Calculated properties

TiSiC2 [P3m1, No. 156], (11-20)-oriented surface, 9.7 Å thick
functional: SevenNet-l3i5 (machine-learned potential)
E_surf: 1.59 J m-2

MoAlB MAB phase, (001)-oriented surface, 6.2 Å thick
functional: PET-OMAD-S (machine-learned potential)
E_surf: 2.81 J m-2

Fe2Co3 [I4/mmm, No. 139], (001)-oriented surface, 7.1 Å thick
functional: PW91
remark: doubtful: it includes the strain energy of another functional's geometry
E_surf: 2.66 J m-2

HfZrTiN3 [Imm2], (010) surface, 9.0 Å film
functional: PET-MAD-S 1.6 (machine-learned potential)
E_surf: 1.36 J m-2

Ruddlesden-Popper Ba2ZrO4 [I4/mmm, No. 139], (001)-oriented surface, 20.2 Å thick
functional: PBEsol
E_surf: 0.57 J m-2

Ti2SiGe [Pmn21, No. 31], (100)-oriented surface, 3.7 Å thick
functional: r2SCAN
E_surf: 1.77 J m-2

LiPt [P-6m2, No. 187], (11-20)-oriented surface, 4.1 Å thick
functional: LDA
E_surf: 2.13 J m-2

ScBS3 [I-4m2], (100) surface, 6.8 Å film
functional: MACE-MPA-0 (machine-learned potential)
E_surf: 0.37 J m-2

LaSH [P4/nmm], (100) surface, 8.1 Å film
functional: PET-OMat-S (machine-learned potential)
E_surf: 0.90 J m-2

LiCuBr2 [Pmn21, No. 31], (100)-oriented surface, 6.0 Å thick
functional: PBEsol
E_surf: 0.12 J m-2

Cd2Hg2SeTe3 [R3m, No. 160], (11-20)-oriented surface, 4.6 Å thick
functional: r2SCAN
E_surf: 0.17 J m-2

CdZnTe2 [R3m, No. 160], (11-20)-oriented surface, 9.0 Å thick
functional: PBEsol
remark: doubtful: it includes the strain energy of another functional's geometry
E_surf: 0.34 J m-2

TaNbCN [Cm, No. 8], (010)-oriented surface, 6.0 Å thick
functional: r2SCAN
remark: doubtful: it includes the strain energy of another functional's geometry
E_surf: 2.91 J m-2

wurtzite AlAs [P63mc], (11-20) surface, 4.0 Å film
functional: RPBE+D3
remark: doubtful: it includes the strain energy of another functional's geometry
E_surf: 0.72 J m-2

CuPt-ordered GaAlAs2 [R3m], (11-20) surface, 10.0 Å film
functional: LDA
E_surf: 0.86 J m-2

TaNb2 [Fmmm, No. 69], (001)-oriented surface, 7.0 Å thick
functional: LDA (VWN)
remark: doubtful: it includes the strain energy of another functional's geometry
E_surf: 2.39 J m-2